{"compound": "Sc4SnGeC", "space_group": "No. 63", "method": "r2SCAN meta-GGA", "total solar absorptance of an opaque surface [%]": 53, "VLT (10 nm film) [%]": 26, "energy width ΔE of the hyperbolic window [eV]": 0.00, "mean ε2 over 800–2500 nm (interband only, no Drude term)": 19}
{"compound": "TiS", "space_group": "I41md", "method": "r2SCAN meta-GGA", "total solar absorptance of an opaque surface [%]": 49, "VLT (10 nm film) [%]": 31, "energy width ΔE of the hyperbolic window [eV]": 0.00, "mean ε2 over 800–2500 nm (interband only, no Drude term)": 31}
{"compound": "Sb2Po2S", "space_group": "R-3m", "method": "r2SCAN+rVV10", "total solar absorptance of an opaque surface [%]": 37, "VLT (10 nm film) [%]": 7, "energy width ΔE of the hyperbolic window [eV]": 0.00, "mean ε2 over 800–2500 nm (interband only, no Drude term)": 22}
{"compound": "Y2FeSi", "space_group": "No. 38", "method": "r2SCAN meta-GGA", "total solar absorptance of an opaque surface [%]": 46, "VLT (10 nm film) [%]": 27, "energy width ΔE of the hyperbolic window [eV]": 0.00, "mean ε2 over 800–2500 nm (interband only, no Drude term)": 37}
{"compound": "RaAg6Se4", "space_group": "No. 139", "method": "r2SCAN meta-GGA", "total solar absorptance of an opaque surface [%]": 71, "VLT (10 nm film) [%]": 50, "energy width ΔE of the hyperbolic window [eV]": 0.00, "mean ε2 over 800–2500 nm (interband only, no Drude term)": 3.9}
{"compound": "AgPSe", "space_group": "No. 62", "method": "r2SCAN meta-GGA", "total solar absorptance of an opaque surface [%]": 69, "VLT (10 nm film) [%]": 47, "energy width ΔE of the hyperbolic window [eV]": 0.33, "mean ε2 over 800–2500 nm (interband only, no Drude term)": 1.7}
{"compound": "SnP4", "space_group": "P21/c", "method": "r2SCAN meta-GGA", "total solar absorptance of an opaque surface [%]": 54, "VLT (10 nm film) [%]": 27, "energy width ΔE of the hyperbolic window [eV]": 0.00, "mean ε2 over 800–2500 nm (interband only, no Drude term)": 17}
{"compound": "TaVP4", "space_group": "No. 8", "method": "r2SCAN meta-GGA", "total solar absorptance of an opaque surface [%]": 52, "VLT (10 nm film) [%]": 22, "energy width ΔE of the hyperbolic window [eV]": 0.00, "mean ε2 over 800–2500 nm (interband only, no Drude term)": 16}